DFT results

Formula & Space group & System & Functional & Remark & Result \\
\hline
SiO2 (amorphous) & - & one Xe atom, deepest energy well in a single cell, centered 3.63 Å from the closest atom of the undisturbed matrix, with a closest contact of 3.64 Å between Xe and O & PBE0-D3(BJ) on r2SCAN+rVV10 geometries & not checked against measurements; a learned potential made the glass & solution energy E_sol (gas-phase reference, negative = bound) -0.44 eV \\
amorphous SiO2 with one OH group to six Si (modelled as Si36O75H6) & - & one H2 molecule, at one cell's lowest site, centred 3.14 Å from the nearest atom of the undisturbed glass, closest contact H to O 2.93 Å & r2SCAN+rVV10 & not checked against measurements; the glass is a bond-switching model & solution energy E_sol (gas-phase reference, negative = bound) -0.13 eV; ZPE correction to E_sol 0.05 eV \\
additional sodium atom in the amorphous Na2Si2O5 matrix & - & in charge state +1, E_F = (E_VBM + E_CBM)/2, averaged over the most favourable site per cell & DD-PBE0 on r2SCAN geometries & not checked against measurements; a learned potential made the glass & dissolution energy with respect to a free Na atom -2.85 eV \\
extra molybdenum atom in phosphosilicate glass with a 1:8 P-to-Si ratio & - & for q = 0, averaged over cells with only the lowest-energy site of each counted & DD-PBE0 on r2SCAN geometries & not checked against measurements; the glass is a bond-switching model; an electronic state is unsure & dissolution energy with respect to a free Mo atom -0.81 eV \\
Ta4N5 (tantalum nitride) & I4/m, No. 87 & point defect Co_N, most stable of the symmetry-inequivalent sites & r2SCAN & not checked against measurements & dissolution energy of Co with bulk Co and N2 as reference states 3.61 eV \\
an extra Mg atom in amorphous GeO2 & - & charge 0, mean over cells' lowest sites & r2SCAN & not checked against measurements; a learned potential made the glass & solution energy referenced to bulk Mg -3.28 eV; dissolution energy with respect to a free Mg atom -4.99 eV \\
interstitial Al in amorphous BN with sp²-hybridized bonding & - & in charge state +1, E_F = (E_VBM + E_CBM)/2, averaged over the most favourable site per cell & DD-PBE0 on r2SCAN geometries & not checked against measurements; the glass is a bond-switching model & dissolution energy with respect to a free Al atom -7.00 eV \\
TiC (titanium carbide) & Fm-3m, No. 225 & point defect Cu_Ti & RPBE on r2SCAN geometries & not checked against measurements & defect formation energy of dissolved Cu, chemical potentials fixed by bulk Cu and bulk Ti 6.19 eV \\
additional tin atom in the amorphous Si3N4 matrix & - & in charge state +4, E_F = (E_VBM + E_CBM)/2, averaged over the most favourable site per cell & r2SCAN+rVV10 on r2SCAN geometries & not checked against measurements; a learned potential made the glass; charge or spin leaves the guest in some cells; an electronic state is unsure; the guest binds to a flaw of the glass in some cells & solution energy referenced to bulk Sn 6.65 eV; dissolution energy with respect to a free Sn atom 3.26 eV \\
La interstitial in a-SiOCN with 11% H & - & for q = 0, averaged over cells with only the lowest-energy site of each counted & HSE06 on r2SCAN geometries & not checked against measurements; the glass is a bond-switching model; charge or spin leaves the guest in some cells & dissolution energy with respect to a free La atom -5.13 eV \\
amorphous hydrogenated silicon nitride (SiN:H) with 20 atomic percent hydrogen (simulation cell Si44N62H26) & - & one CH4 molecule, lowest-energy solute site in one amorphous cell, centred 1.91 Å from the nearest atom of the solute-free host, minimum solute–host separation r(H–H) = 1.91 Å & PBE0-D3(BJ) on r2SCAN+rVV10 geometries & not checked against measurements; the glass is a bond-switching model & solution energy E_sol (gas-phase reference, negative = bound) 0.36 eV \\
additional zinc atom in the amorphous TiO2 matrix & - & in charge state +2, E_F = (E_VBM + E_CBM)/2, averaged over the most favourable site per cell & r2SCAN+rVV10 on r2SCAN geometries & not checked against measurements; a learned potential made the glass & solution energy referenced to bulk Zn -2.88 eV; dissolution energy with respect to a free Zn atom -4.56 eV \\
additional copper atom in the amorphous GeSe matrix & - & for q = 0, averaged over cells with only the lowest-energy site of each counted & r2SCAN & not checked against measurements; a learned potential made the glass; charge or spin leaves the guest in some cells; an electronic state is unsure & solution energy referenced to bulk Cu 0.14 eV; dissolution energy with respect to a free Cu atom -3.75 eV \\
WSi2 (tungsten silicide) & I4/mmm, No. 139 & point defect Mg_Si & RPBE on r2SCAN geometries & not checked against measurements; may not be converged with the cell's size & defect formation energy of dissolved Mg, chemical potentials fixed by bulk Mg and bulk Si 1.17 eV \\
an extra Al atom in phosphosilicate glass with one P to eight Si & - & charge +2, Fermi level at mid-gap, mean over cells' lowest sites & r2SCAN+rVV10 on r2SCAN geometries & not checked against measurements; the glass is a bond-switching model; charge or spin leaves the guest in some cells & solution energy referenced to bulk Al 0.73 eV; dissolution energy with respect to a free Al atom -3.00 eV \\
Ti3SiC2 & P63/mmc, No. 194 & point defect Co_Ti, most stable of the symmetry-inequivalent sites & r2SCAN & not checked against measurements & defect formation energy of dissolved Co, chemical potentials fixed by bulk Co and bulk Ti 2.98 eV \\